DFT results

At the DFT (r2SCAN) level, Ag4 Ba2 Sb1 Sn3 in P-4m2, tetragonal shows a D(E_F) with spin-orbit interaction of 0.49 per eV per atom.

According to r²SCAN+rVV10, Bi1 Sr1 in P4/mmm, tetragonal has a D(E_F) with spin-orbit interaction of 0.66 per eV per atom.

According to DFT (r2SCAN), Al1 Cu1 Pt2 in P4/mmm, tetragonal has a D(E_F) with spin-orbit interaction of 0.19 per eV per atom and a cohesive energy per atom with spin-orbit coupling (SOC) of 5.17 eV per atom.

At the r²SCAN+rVV10 level, Cs1 K1 P2 Yb2 in P4mm, tetragonal shows a D(E_F) with spin-orbit interaction of 0.79 per eV per atom.

At the DFT (r2SCAN) level, Au1 Ca3 Pd2 in P4/mmm, tetragonal shows a D(E_F) with spin-orbit interaction of 0.37 per eV per atom.

At the DFT (r2SCAN) level, BaPtIn in C2/m shows a D(E_F) with spin-orbit interaction of 0.61 per eV per atom.

At the DFT (r2SCAN) level, Ni1 Pt1 Sc1 Sn1 in F-43m, cubic shows a D(E_F) with spin-orbit interaction of 0.53 per eV per atom.

At the DFT (r2SCAN) level, C1 Ir1 Ti3 in Imma, orthorhombic shows a D(E_F) with spin-orbit interaction of 0.64 per eV per atom and a cohesive energy per atom with spin-orbit coupling (SOC) of 6.43 eV per atom.

According to DFT (r2SCAN), Nb3Mn8Ir in P3m1 has a D(E_F) with spin-orbit interaction of 0.71 per eV per atom and a cohesive energy per atom with spin-orbit coupling (SOC) of 4.37 eV per atom.

According to DFT (r2SCAN), Al4 Au2 Sr3 in C2/m, monoclinic has a D(E_F) with spin-orbit interaction of 0.50 per eV per atom.

According to DFT (r2SCAN), Ir1 Y1 Zn1 in Pnma, orthorhombic has a D(E_F) with spin-orbit interaction of 0.48 per eV per atom and a cohesive energy per atom with spin-orbit coupling (SOC) of 4.71 eV per atom.

At the DFT (r2SCAN) level, Hf5Al in Cmmm shows a D(E_F) with spin-orbit interaction of 0.98 per eV per atom and a cohesive energy per atom with spin-orbit coupling (SOC) of 5.75 eV per atom.

At the DFT (r2SCAN) level, In1 Ir1 Pd1 Zn1 in F-43m, cubic shows a D(E_F) with spin-orbit interaction of 0.43 per eV per atom.

At the DFT (r2SCAN) level, Ga4 Pt1 Rh1 in I4_1/amd, tetragonal shows a D(E_F) with spin-orbit interaction of 0.40 per eV per atom.

At the DFT (r2SCAN) level, Mn5 Sb4 in I4/m, tetragonal shows a D(E_F) with spin-orbit interaction of 0.32 per eV per atom.

According to DFT (r2SCAN), Au1 Ni1 Sc2 in P4/mmm, tetragonal has a D(E_F) with spin-orbit interaction of 0.65 per eV per atom.